{"formula": "trigonal Sn3Zn3Se4Te2", "sg": "P3m1", "xc": "r2SCAN", "formation energy [eV per atom]": -0.40}
{"formula": "orthorhombic ordered Mg0.4Cd0.6S0.6Se0.4", "sg": "Imm2", "case": "+0.5% [001] uniaxial strain", "xc": "PBEsol+D3(BJ)", "calculated smallest direct gap [eV]": 1.392}
{"formula": "trigonal Zr3S2Se2Te2", "sg": "P3m1", "case": "P3m1 ordering, 17% unlike pairs", "xc": "HSE06+D3(BJ)", "density of states within about 0.4 eV of the Fermi level [states/eV per atom]": 0.163}
{"formula": "tetragonal Pb4GeSTe4", "sg": "I4mm", "xc": "HSE06", "calculated band gap [eV]": 0.69}
{"formula": "trigonal Fe2Mn3Pt", "sg": "P-3m1", "case": "biaxially strained by -3.6% in the (0001) plane", "xc": "revTPSS", "net magnetic moment [μB per atom]": 1.83}
{"formula": "hexagonal CsY2TlTe4", "sg": "P-6m2", "case": "biaxially strained by +2.4% in the (0001) plane", "xc": "HSE12", "calculated band gap [eV]": 1.98}
{"formula": "cubic Ni7Mg", "sg": "Fm-3m", "case": "biaxially strained by -1% in the (001) plane", "xc": "EAM (force field)", "volume [Å³ per atom]": 12.6}
{"formula": "orthorhombic PtGeTe", "sg": "Pca21", "xc": "HSE12", "mean electron effective mass [electron masses]": 0.40}
{"formula": "orthorhombic Mo2RhPt", "sg": "Cmmm", "xc": "PBEsol", "formation energy [eV per atom]": -0.25}
{"formula": "Ta3Sb2", "sg": "R-3m", "xc": "PBEsol", "lowest optical phonon at the zone centre (negative if imaginary) [cm⁻¹]": 46.84}
{"formula": "Ru2GeSi", "sg": "P21", "xc": "LAK", "remark": "doubtful: the gap is so narrow that the bands may be inverted", "hole mass (harmonic mean over directions) [m_e]": 1.310}
{"formula": "trigonal HfPt2S2Se4", "sg": "P-3m1", "xc": "HSE06+D3(BJ)", "calculated smallest direct gap [eV]": 1.253}